Calculated properties

compound	symmetry	functional	result
Ce4NbO10	R-3m	r²SCAN+U	enthalpy of formation -3.59 eV per atom
CaTi2F10	C2	r2SCAN	energy above the convex hull 38 meV/atom; crystal binding energy relative to isolated atoms 5.33 eV per atom; volumetric mass density 2.65 g/cm^3
Mn6O11F	Cm, No. 8	r²SCAN+U	magnetic moment per atom 0.39 Bohr magnetons per atom
BaLa(BO3)2	R-3, No. 148	r2SCAN	volume dependence of the magnetic moment, ∂ln m/∂ln V 0.14; bulk modulus (K) 71.6 GPa